Q: What does r²SCAN give for VSn₂O₆ (P4₂/mnm, #136) (remark: not the ground state; doubtful)?
A: The hole mass (harmonic mean over directions) is 3.484 m_e.

Q: What does PBEsol give for Zn₄P₆N₁₂S (I4̄3m, #217) (-1.5% uniaxial strain parallel to [111]) (remark: doubtful)?
A: The hole mass (harmonic mean over directions) is 1.900 m_e.